At the PBEsol level, P substituting for B in BaIrRhB2 (I-4m2) (1 in 10) shows a density of states within about 0.4 eV of the Fermi energy of 0.296 states/eV per atom. According to HSE06, a (110)-oriented surface of Sc4GeTe4 (C2/m) (7.6 Å film) has an EA of 3.90 eV. According to HSE06, Ti5Si3 (P63/mcm) has a density of states within about 0.4 eV of the Fermi energy of 0.395 states/eV per atom. According to PBEsol+DMFT, MnIn2SnO6 (R-3) (remark: not the ground state) has a maximum long-time d-shell magnetic moment in the paramagnetic phase of 4.842 μB and a largest instantaneous d-electron local moment of 4.858 μB. Measurements on bulk TiGe2 (Fddd) find a band gap of 0 eV (metallic, no gap). At the HSE06 level, a (110)-oriented surface of TiSi2-type TiGe2 (4.3 Å film) shows a theoretical band gap Eg of 0.00 eV. At the LC-ωPBE level, La_{Li}[0] (site 2 of 3) in Li3LaAt6 (C2) (30-atom cell) (remark: doubtful) shows a theoretical width of the largest electronic gap close to EF of 4.609 eV and a theoretical ε(lowest unoccupied) − ε(highest occupied) of 4.609 eV. At the r2SCAN level, H_{i}[0] in PtNi6Ge (P-6m2) (24-atom cell) shows a density of states within about 0.4 eV of the Fermi energy of 1.086 states/eV per atom, a spin polarization near EF of -45.51 % and a maximum local spin moment of 0.472 μB. According to PBEsol, Hf4GaAsN2 (P-6m2) has an E_form of -1.29 eV per atom.